Computed values

Formula & Symmetry & System & Theory & Result \\
\hline
intermetallic Sc₃Bi & Pm3̄m & - & PBE & net moment 0.54 μB per atom \\
ordered Ba₀.₅Sr₀.₅RuO₃ & P6₃/mmc & - & r2SCAN & volume 13.2 Å³ per atom \\
K₂CoH₇ (potassium cobalt hydride) & Pmm2 & no spin & r2SCAN & calculated band gap 1.07 eV \\
Bi₄GeTe₇ & P3̄m1 & - & r2SCAN+rVV10 & volume 33.5 Å³ per atom \\